DFT results

Formula & Space group & Method & Result & expt. \\
\hline
rhombohedral WMo$_{3}$Se$_{12}$ & R$\bar{3}$ & PBEsol & G$_{VRH}$ 63.85 GPa; E$_{Hill}$ 156.1 GPa; highest Gamma-point phonon wavenumber of the calculated cell 268.0 cm^-1; alloy formation enthalpy from the Im$\bar{3}$ parent compounds WSe$_{3}$ and MoSe$_{3}$ 0.221 meV per atom; VRH Poisson's ratio 0.223; longitudinal wave velocity of the polycrystalline aggregate 5.093 km s⁻¹ & - \\
AgRh3Cu6 & Pm & PET-OMat-S (machine-learned potential) & G$_{VRH}$ 62.43 GPa; E$_{Hill}$ 165.5 GPa; highest Gamma-point phonon wavenumber of the calculated cell 263.6 cm^-1; alloy formation enthalpy from the R$\bar{3}$m parent compounds Rh$_{2}$Cu$_{3}$ and Ag$_{2}$Cu$_{3}$ 51.88 meV per atom; VRH Poisson's ratio 0.326; longitudinal wave velocity of the polycrystalline aggregate 4.916 km s⁻¹ & - \\
rhombohedral BiCd$_{2}$ScO$_{6}$ & R3 & SevenNet-0 (machine-learned potential) & G$_{VRH}$ 52.37 GPa; E$_{Hill}$ 138.8 GPa; elastic modulus C$_{11}$ 225.8 GPa; elastic modulus C$_{12}$ 121.1 GPa; elastic modulus C$_{13}$ 92.26 GPa; elastic modulus C$_{33}$ 157.6 GPa & - \\
tetragonal SiO$_{2}$ & I4$_{1}$/amd & PET-OMAD-S (machine-learned potential) & G$_{VRH}$ 155.9 GPa; E$_{Hill}$ 381.7 GPa; elastic modulus C$_{11}$ 495.8 GPa; elastic modulus C$_{12}$ 106.5 GPa; elastic modulus C$_{13}$ 135.8 GPa; elastic modulus C$_{33}$ 345.6 GPa & SiO2 (amorphous, fused silica): Young's modulus 72 GPa (298 K); SiO2 (amorphous, glass): shear modulus 31 GPa \\
tetragonal Ga$_{4}$InAs$_{5}$ & I$\bar{4}$ & GFN1-xTB (tight binding) & G$_{VRH}$ 26.97 GPa; E$_{Hill}$ 70.35 GPa; elastic modulus C$_{11}$ 90.44 GPa; elastic modulus C$_{12}$ 41.63 GPa; elastic modulus C$_{13}$ 47.24 GPa; elastic modulus C$_{33}$ 85.99 GPa & - \\
hexagonal Ti$_{4}$SeS & P$\bar{6}$m2 & PBEsol & G$_{VRH}$ 74.54 GPa; E$_{Hill}$ 187.7 GPa; elastic modulus C$_{11}$ 192.8 GPa; elastic modulus C$_{12}$ 81.06 GPa; elastic modulus C$_{13}$ 89.13 GPa; elastic modulus C$_{33}$ 281.3 GPa & - \\
cubic AlAuYLi & F$\bar{4}$3m & PET-OMat-S (machine-learned potential) & G$_{VRH}$ 38.58 GPa; E$_{Hill}$ 100.1 GPa; elastic modulus C$_{11}$ 123.7 GPa; elastic modulus C$_{12}$ 61.65 GPa; elastic modulus C$_{44}$ 44.62 GPa; VRH Poisson's ratio 0.297 & - \\
tetragonal Ni$_{2}$CaSiAs & I4mm & PET-OMat-S (machine-learned potential) & G$_{VRH}$ 50.71 GPa; E$_{Hill}$ 129.7 GPa; elastic modulus C$_{11}$ 180.3 GPa; elastic modulus C$_{12}$ 39.99 GPa; elastic modulus C$_{13}$ 68.94 GPa; elastic modulus C$_{33}$ 165.1 GPa & - \\
cubic SnAgY$_{2}$ & Fm$\bar{3}$m & PET-OMAD-S (machine-learned potential) & G$_{VRH}$ 24.18 GPa; E$_{Hill}$ 64.78 GPa; elastic modulus C$_{11}$ 83.63 GPa; elastic modulus C$_{12}$ 59.30 GPa; elastic modulus C$_{44}$ 38.18 GPa; VRH Poisson's ratio 0.340 & - \\
K2PbHfTe4 & P2/m & PBEsol & G$_{VRH}$ 17.57 GPa; E$_{Hill}$ 43.94 GPa; VRH Poisson's ratio 0.250; longitudinal wave velocity of the polycrystalline aggregate 2.980 km s⁻¹; polycrystalline transverse sound velocity 1.720 km s⁻¹ & - \\
BeCd3Te2Se2 & Cmm2 & BEEF-vdW & G$_{VRH}$ 17.03 GPa; E$_{Hill}$ 44.97 GPa; highest Gamma-point phonon wavenumber of the calculated cell 394.3 cm^-1; alloy formation enthalpy from the P$\bar{4}$3m parent compounds BeCd$_{3}$Se$_{4}$ and BeCd$_{3}$Te$_{4}$ 15.05 meV per atom; VRH Poisson's ratio 0.320; longitudinal wave velocity of the polycrystalline aggregate 3.492 km s⁻¹ & - \\
chalcopyrite GaLiSe$_{2}$ & - & PET-OMat-S+D3(BJ) (machine-learned potential) & G$_{VRH}$ 18.98 GPa; E$_{Hill}$ 49.34 GPa; elastic modulus C$_{11}$ 58.15 GPa; elastic modulus C$_{12}$ 29.17 GPa; elastic modulus C$_{13}$ 34.84 GPa; elastic modulus C$_{33}$ 56.31 GPa & - \\
orthorhombic Nb$_{2}$Hf$_{2}$CN$_{2}$ & Imm2 & PET-OMat-S (machine-learned potential) & G$_{VRH}$ 128.3 GPa; E$_{Hill}$ 324.1 GPa; VRH Poisson's ratio 0.263; longitudinal wave velocity of the polycrystalline aggregate 6.130 km s⁻¹; polycrystalline transverse sound velocity 3.475 km s⁻¹; Debye temperature Θ$_{D}$ from the average sound velocity 489.1 K & - \\
tetragonal GaHg$_{2}$AgSe$_{4}$ & I$\bar{4}$2m & PBEsol & G$_{VRH}$ 16.23 GPa; E$_{Hill}$ 44.37 GPa; elastic modulus C$_{11}$ 69.38 GPa; elastic modulus C$_{12}$ 49.70 GPa; elastic modulus C$_{13}$ 49.16 GPa; elastic modulus C$_{33}$ 65.86 GPa & - \\
tetragonal Zn$_{3}$LiZr$_{4}$ & P4/mmm & PET-OMat-S (machine-learned potential) & G$_{VRH}$ 32.80 GPa; E$_{Hill}$ 87.17 GPa; elastic modulus C$_{11}$ 104.9 GPa; elastic modulus C$_{12}$ 75.46 GPa; elastic modulus C$_{13}$ 75.57 GPa; elastic modulus C$_{33}$ 101.1 GPa & - \\
tetragonal HfCdN$_{2}$ & I$\bar{4}$2d & PBEsol & G$_{VRH}$ 40.75 GPa; E$_{Hill}$ 111.3 GPa; elastic modulus C$_{11}$ 170.6 GPa; elastic modulus C$_{12}$ 116.5 GPa; elastic modulus C$_{13}$ 122.9 GPa & - \\
cubic FeRuNbSc & F$\bar{4}$3m & MACE-MPA-0 (machine-learned potential) & G$_{VRH}$ 80.25 GPa; E$_{Hill}$ 210.4 GPa; elastic modulus C$_{11}$ 321.4 GPa; elastic modulus C$_{12}$ 117.7 GPa; elastic modulus C$_{44}$ 68.37 GPa; VRH Poisson's ratio 0.311 & - \\
monoclinic K$_{2}$TeSe$_{3}$ & Cc & MACE-MPA-0 (machine-learned potential) & G$_{VRH}$ 5.40 GPa; E$_{Hill}$ 13.65 GPa; VRH Poisson's ratio 0.263; longitudinal wave velocity of the polycrystalline aggregate 2.237 km s⁻¹; polycrystalline transverse sound velocity 1.268 km s⁻¹; Debye temperature Θ$_{D}$ from the average sound velocity 126.6 K & - \\
tetragonal CoW$_{2}$Ta$_{3}$ & P4/mmm & SevenNet-l3i5 (machine-learned potential) & G$_{VRH}$ 53.00 GPa; E$_{Hill}$ 148.4 GPa; elastic modulus C$_{11}$ 299.4 GPa; elastic modulus C$_{12}$ 222.0 GPa; elastic modulus C$_{13}$ 219.3 GPa; elastic modulus C$_{33}$ 304.7 GPa & - \\
hexagonal Ta$_{2}$GeC & P6$_{3}$/mmc & PET-OMat-S (machine-learned potential) & G$_{VRH}$ 107.9 GPa; E$_{Hill}$ 275.8 GPa; elastic modulus C$_{11}$ 310.9 GPa; elastic modulus C$_{12}$ 132.9 GPa; elastic modulus C$_{13}$ 158.4 GPa; elastic modulus C$_{33}$ 352.6 GPa & - \\
MgZn3S3Te & Amm2 & PBEsol & G$_{VRH}$ 25.78 GPa; E$_{Hill}$ 68.17 GPa; highest Gamma-point phonon wavenumber of the calculated cell 325.1 cm^-1; VRH Poisson's ratio 0.322; longitudinal wave velocity of the polycrystalline aggregate 4.859 km s⁻¹; polycrystalline transverse sound velocity 2.489 km s⁻¹ & - \\
Mo2CGe & R3m & SevenNet-0 (machine-learned potential) & G$_{VRH}$ 50.66 GPa; E$_{Hill}$ 139.1 GPa; elastic modulus C$_{11}$ 249.3 GPa; elastic modulus C$_{12}$ 143.8 GPa; elastic modulus C$_{13}$ 146.9 GPa; elastic modulus C$_{33}$ 265.9 GPa & - \\
rhombohedral PbBi$_{2}$CdO$_{6}$ & R3 & PBEsol & G$_{VRH}$ 24.44 GPa; E$_{Hill}$ 67.06 GPa; elastic modulus C$_{11}$ 157.6 GPa; elastic modulus C$_{12}$ 116.0 GPa; elastic modulus C$_{13}$ 53.27 GPa & - \\
tetragonal Zn$_{3}$Cu$_{2}$Ta & P4/mmm & PET-OMat-S (machine-learned potential) & G$_{VRH}$ 51.09 GPa; E$_{Hill}$ 134.8 GPa; elastic modulus C$_{11}$ 179.1 GPa; elastic modulus C$_{12}$ 96.76 GPa; elastic modulus C$_{13}$ 111.2 GPa; elastic modulus C$_{33}$ 134.1 GPa & - \\